First-principles data

| formula | symmetry | case | functional | ionization energy [eV] | experimental value |
|---|---|---|---|---|---|
| 4H-SnS2 | - | atomically thin sheet, 3 layers thick | DFT-LDA | 6.8 | SnS2 (P-3m1): ionisation energy = 6.44 eV (single crystal, 300 K, slight surface contamination, possible band bending, XPS) |
| tetragonal Na4OBr2 | I4/mmm, #139 | (0 0 1) facet, 7.3 Å thick layer | DFT-LDA | 4.5 | - |
| NaCl-type BaO | - | (0 0 1) facet, 11.0 Å thick layer | SCAN | 3.2 | BaO (Fm-3m): ionisation energy = 5 eV (photoemission threshold) |
| tetragonal HfO2 | - | (1 0 0) facet, 9.0 Å thick layer | r2SCAN+rVV10 | 5.3 | - |